cubic carbon (C) (Fd3̄m, No. 227), beryllium-magnesium pair (Be_C–Mg_C), charge 0, spin 1, about C3v symmetry, nucleus: C with 4 C at 1.53 to 1.55 Å, 2.38 Å from the atom with the most spin, mean of 3 alike by HSE06 → smallest-magnitude principal value of the ¹³C hyperfine tensor 9.09 MHz, ¹³C hyperfine principal value A_2 (intermediate in magnitude) 9.24 MHz, principal ¹³C hyperfine coupling constant of largest magnitude 15.6 MHz, part of the ¹³C hyperfine constant a_iso due to core-electron spin polarization -2.05 MHz
4H-silicon carbide, boron-magnesium pair (B_Si–Mg_Si), 4H polytype, charge +1, spin 1, on the quasi-cubic site of Si and the quasi-cubic site of Si, about C1 symmetry, nucleus: C with 3 Si at 1.85 to 1.87 Å and 1 Mg at 2.15 Å, with the most spin by HSE06 → smallest-magnitude principal value of the ¹³C hyperfine tensor -1.08 MHz, ¹³C hyperfine principal value A_2 (intermediate in magnitude) -2.21 MHz, principal ¹³C hyperfine coupling constant of largest magnitude 67.0 MHz, part of the ¹³C hyperfine constant a_iso due to core-electron spin polarization -26.8 MHz